When monoclinic Cd1 Mg1 Si1 (space group P21/m) is calculated with r2SCAN, the ΔEf is 0.0 eV per atom.

We ran r2SCAN on Ba2Ca3O5 (space group C2/m) and found that its ΔEf is -3.0 eV per atom.

When rhombohedral Ga1 Mo1 O3 (space group R-3) is calculated with r2SCAN+U, the ΔEf is -2.0 eV per atom.

We ran r2SCAN+rVV10 on MgNb2RuSe6 (space group Pm) and found that its ΔEf is -0.9 eV per atom.

We ran r2SCAN+rVV10 on orthorhombic Ag2 As4 Si1 Zn3 (space group Pmma) and found that its ΔEf is -0.1 eV per atom.

We ran r2SCAN+rVV10 on monoclinic Cl1 O3 Sc1 Sr2 (space group C2/m) and found that its ΔEf is -3.3 eV per atom.

We ran r2SCAN on monoclinic Ag2 O5 Ru1 Sc1 (space group C2/m) and found that its ΔEf is -1.5 eV per atom.

We ran r2SCAN+U on Al4Mo6O15 (space group P1) and found that its ΔEf is -2.3 eV per atom.

We ran HSE06 on GeTc2O6 (space group C2/m) and found that its ΔEf is -1.5 eV per atom.

We ran r2SCAN on cubic Ga1 Mn3 (space group Pm-3m) and found that its ΔEf is -0.1 eV per atom.

We ran r2SCAN+rVV10 on Zn2PdIrS5 (space group P1) and found that its ΔEf is -0.6 eV per atom.

When Li2Y2FeS5 (space group P3m1) is calculated with r2SCAN, the ΔEf is -1.8 eV per atom.